Computed values

Crystal, System, Theory, Remark, Net spin on the atom (in its Voronoi cell) [electrons]
Si-I, "divacancy, charge -1, spin 1/2, about Cs symmetry, nucleus: Si with 4 Si at 2.36 Å, 9.69 Å from the atom with the most spin", PBEsol on HSE06 geometries, the ground state is unsure; may not be the lowest state of this charge; another electronic state than HSE06's; may be spin-contaminated; not the lowest state that a search found, -0.001